DFT results

r2SCAN gives CdHgMg4S2Te3Se (Cm) (superlattice period 2 + 2) a CBM effective mass of 0.15 mₑ.

r²SCAN+D3(BJ) predicts that BaHOCl (P63mc) has a CBM effective mass of 0.44 mₑ.

PBEsol predicts that YLuBi2O8 (P-1) (2 + 2 superlattice) has a CBM effective mass of 0.28 mₑ.

LDA predicts that ScInN2 (P-4m2) (superlattice period 1 + 1) has a CBM effective mass of 0.28 mₑ.

r2SCAN gives CdGeN2 (I-42d) a CBM effective mass of 0.14 mₑ.

LDA gives RbCuC2 (P42/mmc) a CBM effective mass of 0.37 mₑ.

r²SCAN+D3(BJ) predicts that chalcopyrite CuAlSe2 has a CBM effective mass of 0.15 mₑ.

PBEsol predicts that MgGeSbAs (I212121) (superlattice period 3 + 3) has a CBM effective mass of 0.05 mₑ.

r2SCAN gives Ba2GaNbO6 (Fm-3m) (remark: doubtful) a CBM effective mass of 1.72 mₑ.

HISS+SOC gives Sr4AgAuO4F2 (C2/m) a CBM effective mass of 0.75 mₑ.

PBEsol gives Mg2Cd2SSe3 (Cm) a CBM effective mass of 0.13 mₑ.

PBEsol gives alpha-cristobalite GeO2 (P41212) a CBM effective mass of 0.45 mₑ.